Simulation summary

ordered Mg₀.₇₅Zn₀.₂₅O in #221 by evGW0 => calculated E_gap 5.47 eV
TaNiAs in #62 by DFT (LDA) => atomic volume 13.5 Å3/atom
CoTi₂O₅ in #63 by hybrid DFT (HSE06) => ω_max(Γ) in HSE06 without LO-TO splitting 793 cm-1, IR intensity of the strongest mode (HSE06) 2828 km/mol per formula unit, summed intensity of all IR-active modes per unit volume with the HSE06 hybrid functional 124.82 km/mol per Å³, HSE06-calculated ratio of the strongest infrared line's strength to the summed strength of all lines 25 %, frequency ω of the mode with the highest IR intensity at the HSE06 level 384 cm-1
ordered Hf₀.₇₅Ti₀.₂₅N in #166 by DFT-PBEsol => atomic volume 10.9 Å3/atom